Mn2CoAl2B2 (No. 65), (100) slab, 7.1 Å thick film
functional: r2SCAN+rVV10
magnetic moment: 0.85 μB per atom

BaReF6 (R-3m), (11-20) surface, 11.2 Å film
functional: HSE06
magnetic moment: 0.38 μB per atom

RhCo3 (No. 123), (110) slab, 5.4 Å thick film
functional: LDA
magnetic moment: 1.44 μB per atom

AgMnSe2 (No. 164), (10-10) slab, 6.5 Å thick film
functional: r2SCAN
magnetic moment: 1.00 μB per atom

IrCoCuAl (No. 216), (110) slab, 8.2 Å thick film
functional: HSE06
magnetic moment: 0.48 μB per atom

DySBr (No. 59), nanosheet, thickness 1 layer
functional: HSE06+D3(BJ)
magnetic moment: 1.67 μB per atom

Co8Al (No. 139), (001) slab, 5.2 Å thick film
functional: PBEsol
magnetic moment: 1.45 μB per atom

Sr2FeO3 (Immm), (001) surface, 12.4 Å film
functional: r2SCAN
magnetic moment: 0.66 μB per atom